With PBEsol, we obtain for Cs2ClF in P4/mmm (remark: doubtful: the cell and its end members may not have kept one structure) an enthalpy of mixing ΔH_mix from the Fm-3m end members CsF and CsCl of 91.71 meV/atom.